Computed values

| formula | system | theory | remark | result |
|---|---|---|---|---|
| Si–O bond scission in aqueous Si(OSiH3)2(OH)-OSiH3, a molecular model of SiO2, by H2O with the aid of H3PO4 | explicit solvation by 3 further H2O, 1 mol dm⁻³ etchant, by an associative mechanism | ωB97M-V/SMD//B3LYP-D4 | this method missed its lab check | G_rel of the reactant complex (RC) at 25 °C, with the infinitely separated reactants set to zero 36.0 kJ/mol; relative Gibbs energy of TS1 (Si-O formation, 25 °C, separated reactants taken as zero) 58.1 kJ/mol; ΔG(separated reactants → intermediate adduct) at 25 °C 58.0 kJ/mol; Gibbs energy change from the separated reactants to transition state 2 (Si–O bond scission accompanied by 2 hydrogen transfers) at 25 °C 71.8 kJ/mol; Gibbs free energy of the product complex relative to the separated reactants at 25 °C 27.5 kJ/mol |
| NH3-promoted aqueous hydrolysis of the Si-Si bond of Si(SiH3)F2-SiH3 (Si cluster model) | explicit solvation by 3 further H2O, 1 mol dm⁻³ etchant, by an associative mechanism | LC-ωPBE-D3(BJ)/SMD//B3LYP-D4 | this method missed its lab check | G_rel of the reactant complex (RC) at 25 °C, with the infinitely separated reactants set to zero 19.1 kJ/mol; Gibbs free energy of the first transition state (Si-O bond formation and 2 H transfers) relative to the separated reactants at 25 °C 29.2 kJ/mol; ΔG(separated reactants → intermediate adduct) at 25 °C -22.2 kJ/mol; relative Gibbs free energy of transition state 2 at 25 °C (Si–Si bond cleavage and H transfer, separated reactants taken as zero) 39.6 kJ/mol; Gibbs free energy of the product complex relative to the separated reactants at 25 °C -123.9 kJ/mol |
| reaction of aqueous HF plus H3O⁺ that breaks the Ti–N bond in a Ti(OH)3-NHTi(OH)3 cluster representing the oxidized surface of titanium nitride | route starting with metal binding of the new group, in 1 M pre-associated etchant with 3 extra explicit solvent waters | LC-ωPBE-D3(BJ)/SMD//B3LYP-D4 | this method missed its lab check; includes the metal's uptake of water; the metal may hold too few waters; forms with a further bridge, which can be much lower, were left out | G_rel of the reactant complex (RC) at 25 °C, with the infinitely separated reactants set to zero -50.6 kJ/mol; relative Gibbs energy of TS1 (Ti-F formation, 25 °C, separated reactants taken as zero) -33.2 kJ/mol; G(intermediate) − G(separated reactants) at 25 °C (bond intact, new non-aqua ligand on the metal) -85.9 kJ/mol; Gibbs free energy of TS2 (Ti–N bond cleavage) relative to the separated reactants at 25 °C -58.5 kJ/mol; Gibbs free energy of the product complex relative to the separated reactants at 25 °C -143.1 kJ/mol |
| reaction MoO2(OH)-OMoO2OH + CH3COOH (aq, Mo-O cleavage, MoO3 cluster model) | with 3 extra explicit water molecules and 1 M etchant, route where the new group first attaches to the metal | r2SCAN-D4/SMD//B3LYP-D4 | this method missed its lab check; includes the metal's uptake of water; the metal may hold too few waters; forms with a further bridge, which can be much lower, were left out | G_rel of the reactant complex (RC) at 25 °C, with the infinitely separated reactants set to zero -7.3 kJ/mol; Gibbs free energy at 25 °C of intermediate Int1 (after the metal binds a new ligand other than water, before bond cleavage) referenced to the infinitely separated reactants -16.2 kJ/mol; ΔG(separated reactants → transition state 2) for forming the Mo–O bond at 25 °C 18.1 kJ/mol; Gibbs free energy change at 25 °C from the separated reactants to the second intermediate, with the bond intact and a new non-water ligand on the metal center -7.2 kJ/mol; free energy of the H-transfer transition state TS3 relative to the isolated reactants at 25 °C 3.1 kJ/mol; Gibbs free energy of the third intermediate (bond intact, new non-water ligand on the metal) relative to the separated reactants at 25 °C 7.9 kJ/mol |
| cleavage of the In–N bond by HCl in water for the In(OH)2(H2O)-NH2 cluster model of InN | route starting with metal binding of the new group, in 1 M pre-associated etchant with 3 extra explicit solvent waters | PBE0-D3(BJ)/SMD//B3LYP-D4 | this method missed its lab check; includes the metal's uptake of water; the metal may hold too few waters | G_rel of the reactant complex (RC) at 25 °C, with the infinitely separated reactants set to zero -45.0 kJ/mol; relative Gibbs energy of TS1 (In-Cl formation, 25 °C, separated reactants taken as zero) -33.1 kJ/mol; G(intermediate) − G(separated reactants) at 25 °C (bond intact, new non-aqua ligand on the metal) -69.2 kJ/mol; Gibbs free energy of TS2 (In–N bond cleavage) relative to the separated reactants at 25 °C -25.3 kJ/mol; Gibbs free energy of the product complex relative to the separated reactants at 25 °C -55.8 kJ/mol |
| Si–Si oxidation in SiHF2–SiH3 (Si cluster model) by CH3COOOH(aq) | 3 extra explicit H2O, [etchant] = 1 M, multistep oxidation pathway | ωB97M-V/C-PCM//B3LYP-D4 | this method missed its lab check | G_rel of the reactant complex (RC) at 25 °C, with the infinitely separated reactants set to zero 24.7 kJ/mol; ΔG(separated reactants → intermediate adduct) at 25 °C 50.4 kJ/mol; Gibbs energy of the second transition state relative to the separated reactants (2 Si-O bonds form, Si-Si breaks and O-O breaks, 25 °C) 75.6 kJ/mol; Gibbs free energy of the product complex relative to the separated reactants at 25 °C -526.5 kJ/mol |
| aqueous cleavage of the Si-O bond of Si(CH3)3-OSi(OH)3 (a cluster model of a silylated oxide or low-k film) by water (helped by H2SO4) | reactants plus 3 explicit H2O, preformed etchant complex conc. 1 M, direct non-adduct route | r2SCAN-D4/SMD//B3LYP-D4 | this method missed its lab check | G_rel of the reactant complex (RC) at 25 °C, with the infinitely separated reactants set to zero 8.8 kJ/mol; Gibbs energy of the transition state relative to the separated reactants (Si-O forms, Si-O breaks and H transfer, 25 °C) 90.2 kJ/mol; Gibbs free energy of the product complex relative to the separated reactants at 25 °C 25.8 kJ/mol |
| Si-H bond breaking by aqueous OH⁻ etchant on silicon (SiH(SiH3)2-H cluster model) | explicit solvation by 2 further H2O, 1 mol dm⁻³ etchant, by an associative mechanism | LC-ωPBE-D3(BJ)/SMD//B3LYP-D4 | this method missed its lab check | G_rel of the reactant complex (RC) at 25 °C, with the infinitely separated reactants set to zero 31.3 kJ/mol; relative Gibbs energy of TS1 (Si-O formation, 25 °C, separated reactants taken as zero) 42.8 kJ/mol; relative Gibbs energy of intermediate 1 (adduct, 25 °C, separated reactants = 0) 29.1 kJ/mol; Gibbs free energy of the second intermediate (bond cleaved, new group on the central atom) relative to the separated reactants at 25 °C 51.8 kJ/mol; Gibbs free energy of the product complex relative to the separated reactants at 25 °C -54.6 kJ/mol |